Simulation summary

| Crystal | Symmetry | Theory | Result |
|---|---|---|---|
| TiV2Ru | F-43m, cubic | PBEsol | density of states within about 0.2 eV of the Fermi energy 1.124 states/eV per atom; mean magnitude of the group velocity on the Fermi surface 3.847 10⁵ m/s; isotropic shear modulus μ (Hill approximation) 65.98 GPa; aggregate Young's modulus Y (VRH) 179.5 GPa; second-order elastic constant C11 345.9 GPa; second-order elastic constant C12 148.8 GPa |
| ZrIr2Zn | Fm-3m, cubic | optB88-vdW | density of states within about 0.2 eV of the Fermi energy 0.169 states/eV per atom; mean magnitude of the group velocity on the Fermi surface 4.260 10⁵ m/s |